## ordered Sr0.75Ca0.25Bi3 in Im-3m, H_i defect
r2SCAN+rVV10 results
binding energy of one added H atom: -0.83 eV
volume that one added H atom takes up: 7.8 Å³
change of the cell's net moment with one H atom added: 0.00 μB

## BiRu4Zr3 in R-3m
r2SCAN+rVV10 results
energy of formation: -0.5 eV per atom